crystal & case & theory & remark & result \\
\hline
Cl-covered Si(111) & reaction GeH4(g) + Cl* → H* + GeH3Cl(g) (exchange with a surface group; the two bonds swap partners) at a surface Si atom, 1.15 nm² cell & HSE06-D3(BJ)//r2SCAN+rVV10 with a ωB97M-V cluster correction & not checked against measurements & energy of adsorption before reaction, with negative values for bound states -0.18 eV; energy of reaction between isolated reactants and isolated products 0.24 eV; reaction energy from separated reactants to adsorbed products, before desorption -0.05 eV; desorption energy of the gaseous product 0.30 eV \\
solid Sn(C7H5O2)(Me)3 (C7H5O2 has SMILES O=c1cccccc1[O-]) & molecular crystal, SG P21/c, 4 f.u./primitive cell & rev-vdW-DF2 & this method missed its lab check on differences between like compounds; this functional's sublimation energies depend on the pseudopotentials & vibrationless sublimation energy Δ$_{sub}$E at 0 K 101.6 kJ mol⁻¹; molar enthalpy of sublimation at T = 298 K, taken as the electronic sublimation energy minus 2RT 96.6 kJ mol⁻¹; intermolecular cohesive energy (molecules fixed in their crystal conformation) 105.0 kJ mol⁻¹; monomer relaxation energy E(optimized) − E(crystal geometry) -3.5 kJ mol⁻¹ \\